DFT results

amorphous gallium-zinc oxide (1:1 Ga:Zn), O atom (bonded to 1 Ga and 2 Zn; 3.32 Å from the defect) at interstitial H (charge -1; as a hydroxyl; nearest metals Zn at 2.2 Å, Zn at 2.3 Å, Zn at 2.4 Å, Zn at 2.5 Å and Zn at 2.8 Å) by LAK on r2SCAN geometries (remark: such values missed their lab check; a learned potential made the glass; metals trap two of the electrons; includes a lasting rearrangement of the glass) -> ¹⁷O C_Q 4.71 MHz
non-crystalline In–Ga–Zn oxide with [In]:[Ga]:[Zn] = 1:1:2, O atom (bonded to 1 In, 1 Ga and 1 Zn; 3.40 Å from the defect) at an O vacancy (charge +2; the missing O was bonded to 2 In, 1 Ga and 1 Zn; nearest metals In at 2.3 Å, Zn at 2.5 Å, Ga at 2.8 Å, In at 2.8 Å and Ga at 3.0 Å) by r2SCAN (remark: such values missed their lab check; a learned potential made the glass) -> ¹⁷O C_Q 5.81 MHz, EFG asymmetry parameter η 0.23
non-crystalline In–Ga–Zn oxide with [In]:[Ga]:[Zn] = 5:1:3, O atom (bonded to 3 In and 1 Zn; 3.05 Å from the defect) at an O vacancy holding two H (charge +2; as one H on metal and a hydroxyl; the missing O was bonded to 2 In, 1 Ga and 1 Zn; nearest metals In at 2.2 Å, Zn at 2.2 Å, In at 2.3 Å, Ga at 2.3 Å and In at 3.4 Å) by HSE06 on r2SCAN geometries (remark: such values missed their lab check; a learned potential made the glass) -> ¹⁷O C_Q -3.63 MHz
non-crystalline In–Ga–Zn oxide with [In]:[Ga]:[Zn] = 3:1:1, O atom (bonded to 2 In and 2 Zn; 3.27 Å from the defect) at an O vacancy with one H 3.6 Å away (charge -1; as H on metal; the missing O was bonded to 2 In and 1 Zn; the metals nearest to the vacant site are In at 1.6 Å, In at 2.1 Å, In at 2.2 Å, Zn at 2.6 Å and Zn at 3.1 Å) by r2SCAN (remark: such values missed their lab check; a learned potential made the glass; it may ionize in a larger cell; metals trap two of the electrons, and in HSE06 such forms are almost never as stable as charge +1) -> ¹⁷O C_Q -2.60 MHz, EFG asymmetry parameter η 0.82
non-crystalline In–Ga–Zn oxide with [In]:[Ga]:[Zn] = 1:4:1, O atom (bonded to 4 Ga; 3.48 Å from the defect) at interstitial H (charge +1; as a hydroxyl; nearest metals Ga at 2.5 Å, Ga at 2.5 Å, Ga at 2.8 Å, Ga at 2.8 Å and In at 3.0 Å) by HSE06 on r2SCAN geometries (remark: such values missed their lab check; a learned potential made the glass; the sign means little, as η is near 1) -> ¹⁷O C_Q -3.38 MHz
amorphous indium-zinc oxide (2:1 In:Zn), O atom (bonded to 4 In; 3.57 Å from the defect) at interstitial H (charge -1; as a hydroxyl; nearest metals Zn at 2.2 Å, In at 2.3 Å, In at 2.4 Å, In at 2.6 Å and Zn at 2.7 Å) by HSE06 on r2SCAN geometries (remark: such values missed their lab check; a learned potential made the glass; it may ionize in a larger cell; metals trap two of the electrons, and in HSE06 such forms are almost never as stable as charge +1; includes a lasting rearrangement of the glass) -> ¹⁷O C_Q -1.44 MHz
amorphous indium-zinc oxide (1:1 In:Zn), O atom (of a hydroxyl; neighbours Zn at 2.01 Å (which has 4 O), Zn at 2.07 Å (5 O), In at 2.48 Å (5 O); H at 0.978 Å; 0.98 Å from the defect) at interstitial H (charge -1; as a hydroxyl; nearest metals Zn at 2.4 Å, Zn at 2.5 Å, Zn at 2.8 Å, Zn at 2.8 Å and Zn at 2.8 Å) by HSE06 on r2SCAN geometries (remark: such values missed their lab check; a learned potential made the glass; it may ionize in a larger cell; metals trap two of the electrons, and in HSE06 such forms are almost never as stable as charge +1) -> ¹⁷O C_Q -5.54 MHz, EFG asymmetry parameter η 0.15
non-crystalline In–Ga–Zn oxide with [In]:[Ga]:[Zn] = 1:3:6, O atom (bonded to 1 Ga and 3 Zn; 3.63 Å from the defect) at interstitial H (charge -1; as a hydroxyl; nearest metals Zn at 2.3 Å, Zn at 2.4 Å, Ga at 2.6 Å, Zn at 2.6 Å and In at 3.0 Å) by LAK on r2SCAN geometries (remark: such values missed their lab check; a learned potential made the glass; metals trap two of the electrons, and in HSE06 such forms are almost never as stable as charge +1; includes a lasting rearrangement of the glass) -> ¹⁷O C_Q 3.81 MHz
non-crystalline In–Ga–Zn oxide with [In]:[Ga]:[Zn] = 5:1:6, O atom (bonded to 2 In and 2 Zn; to 1 In and 3 Zn without the defect; 2.56 Å from the defect) at an O vacancy holding two H (charge 0; as two H on metals; the missing O was bonded to 1 In and 2 Zn; nearest metals Zn at 1.9 Å, In at 2.1 Å, Zn at 2.1 Å, Zn at 2.8 Å and Zn at 3.0 Å) by LAK on r2SCAN geometries (remark: such values missed their lab check; a learned potential made the glass; includes a lasting rearrangement of the glass; the sign means little, as η is near 1) -> ¹⁷O C_Q -1.50 MHz
a-InGaZnO4 at a low density of 5.24 g/cm³, O atom (bonded to 2 In and 2 Ga; to 2 In and 1 Ga without the defect; 2.93 Å from the defect) at an O vacancy holding two H (charge 0; as two H on metals; the missing O was bonded to 1 In, 1 Ga and 1 Zn; nearest metals Ga at 1.7 Å, Zn at 2.0 Å, In at 2.6 Å, Zn at 3.0 Å and In at 3.6 Å) by r2SCAN (remark: such values missed their lab check; a learned potential made the glass; includes a lasting rearrangement of the glass; the sign means little, as η is near 1) -> ¹⁷O C_Q 2.45 MHz, EFG asymmetry parameter η 0.90
amorphous gallium-zinc oxide (2:1 Ga:Zn), O atom (bonded to 3 Ga; 2.52 Å from the defect) at interstitial H (charge -1; as H on metal; nearest metals Zn at 1.7 Å, Ga at 1.7 Å, Ga at 2.8 Å, Ga at 3.0 Å and Ga at 3.4 Å) by HSE06 on r2SCAN geometries (remark: such values missed their lab check; a learned potential made the glass; usually not the lowest form at this charge) -> ¹⁷O C_Q 4.40 MHz
amorphous indium-zinc oxide (5:1 In:Zn), O atom (bonded to 4 In; 2.75 Å from the defect) at interstitial H (charge +1; as a hydroxyl; nearest metals In at 2.5 Å, In at 2.6 Å, In at 2.7 Å, In at 2.8 Å and Zn at 2.9 Å) by r2SCAN (remark: such values missed their lab check; a learned potential made the glass) -> ¹⁷O C_Q 2.78 MHz, EFG asymmetry parameter η 0.88
amorphous gallium-zinc oxide (1:5 Ga:Zn), O atom (bonded to 2 Ga and 1 Zn at 1.84 to 1.88 Å), defect-free, quenched sample 4 by LAK on r2SCAN geometries (remark: such values missed their lab check; a learned potential made the glass) -> ¹⁷O C_Q 4.49 MHz
amorphous In-Ga-Zn oxide (In:Ga:Zn = 1:3:2), O atom (bonded to 2 Ga and 1 Zn; 3.02 Å from the defect) at an O vacancy (charge 0; the missing O was bonded to 1 Ga and 3 Zn; nearest metals Zn at 1.2 Å, Ga at 1.4 Å, Zn at 3.0 Å, Zn at 3.2 Å and Ga at 3.2 Å) by LAK on r2SCAN geometries (remark: such values missed their lab check; a learned potential made the glass; includes a lasting rearrangement of the glass) -> ¹⁷O C_Q 3.82 MHz
amorphous indium-zinc oxide (1:5 In:Zn), O atom (bonded to 4 Zn at 1.86 to 2.06 Å), defect-free, quenched sample 5 by LAK on r2SCAN geometries (remark: such values missed their lab check; a learned potential made the glass; the sign means little, as η is near 1) -> ¹⁷O C_Q 1.74 MHz
amorphous In-Ga-Zn oxide (In:Ga:Zn = 4:1:1), O atom (of a hydroxyl; neighbours In at 2.04 Å (which has 6 O), In at 2.10 Å (6 O); H at 1.025 Å; 1.02 Å from the defect) at interstitial H (charge -1; as a hydroxyl; nearest metals Zn at 2.5 Å, In at 2.5 Å, In at 2.7 Å, In at 2.8 Å and In at 3.0 Å) by HSE06 on r2SCAN geometries (remark: such values missed their lab check; a learned potential made the glass; metals trap two of the electrons, and in HSE06 such forms are almost never as stable as charge +1; includes a lasting rearrangement of the glass) -> ¹⁷O C_Q 3.48 MHz, EFG asymmetry parameter η 0.56